Simulation summary

1. Sr2TeSe2 (I4/mmm): LDA V/N 28.9 Å3/atom
2. intermetallic NbNi2Zn3 (P4/mmm): PBEsol V/N 12.8 Å3/atom
3. cesium gold rhodium fluoride (Cs2AuRhF6) (Fm-3m): PBEsol calculated bandgap 0.44 eV
4. AgGa2S3I (Cm): PET-MAD-S 1.6 (machine-learned potential) G_Hill 18.22 GPa, Hill-averaged Young's modulus 47.24 GPa, ν_VRH 0.297, polycrystalline longitudinal sound velocity 3.735 km s⁻¹, transverse acoustic velocity vT in polycrystalline form 2.008 km s⁻¹, Debye temperature derived from elastic moduli 229.2 K